Computed values

Mn1 Pa2 Si4 in Amm2, orthorhombic by r2SCAN => enthalpy of formation -0.5 eV atom⁻¹
BaCa2TiO5 in I4/mcm by r²SCAN+U => D_calc 4.38 g cm⁻³, energy above the lowest-energy combination of other phases 107 meV/atom
SrHf2Se4 in Cmcm by r²SCAN+rVV10 => mass of selenium liberated in step 1 relative to initial sample mass 10.4 %
B1 Li1 O3 Zn1 in P-1, triclinic by r2SCAN => enthalpy of formation -2.3 eV atom⁻¹
La1 Ni1 O3 in C2/m, monoclinic by r²SCAN+rVV10 => maximum atomic magnetic moment μ_max 1.37 μ_B, spontaneous magnetization 0.20 T
Ca4 Co1 O5 in P2_1/m, monoclinic by r2SCAN => D_calc 3.79 g cm⁻³, energy above the lowest-energy combination of other phases 54 meV/atom, cohesion energy 5.49 eV atom⁻¹
Cs1 F6 Pa1 in Cmme, orthorhombic by PBEsol => net spin moment 0.0 μ_B/atom
Ga2 Na1 Pt4 in P4_2/mnm, tetragonal, non-spin-polarized by r2SCAN => enthalpy of formation -0.6 eV atom⁻¹